* added nitrogen atom in amorphous Ti35Si22N43, one cell, highest-energy saddle of the lowest-barrier percolating path, nearby atoms: Si 1.71 Å, Ti 1.92 Å, Ti 2.15 Å, ZPE omitted: PBEsol on rescaled r2SCAN geometries (remark: not checked against measurements; exchange with the host's own atoms wasn't searched, and may be easier; for H in metallic glasses such barriers are mostly above the measured ones; a learned potential made the glass) activation energy of permeation (per atom, from N2 gas) 0.96 eV
* added helium atom in amorphous Ta4N5, averaged over supercells, no ZPE correction: PBEsol on rescaled r2SCAN geometries (remark: not checked against measurements; a cell of the glass isn't fully settled; the settled glass's own saddles weren't calculated, which makes the barrier unsure; for H in metallic glasses such barriers are mostly above the measured ones; a learned potential made the glass) activation energy of permeation (per atom, from He gas) 3.38 eV, activation energy of diffusion 2.70 eV
* added fluorine atom in amorphous Ru70Ta30, in one cell, at the highest saddle of the easiest endless path, with nearby atoms Ru 2.10, Ru 2.19, Ru 2.40, Ta 2.45, Ta 2.46, Ru 2.54 Å away, without zero-point energy: RPBE on rescaled r2SCAN geometries (remark: not checked against measurements; for H in metallic glasses such barriers are mostly above the measured ones; a learned potential made the glass) activation energy of permeation (per atom, from F2 gas) 0.50 eV
* added hydrogen atom in amorphous Ta4N, one supercell, highest-energy transition state of the easiest percolating path, with Ta atoms at 1.89, 1.90 and 1.92 Å, ZPE not included: DFT-r2SCAN (remark: not checked against measurements; for H in metallic glasses such barriers are mostly above the measured ones; a learned potential made the glass) activation energy of permeation (per atom, from H2 gas) 0.12 eV, activation energy of diffusion 0.60 eV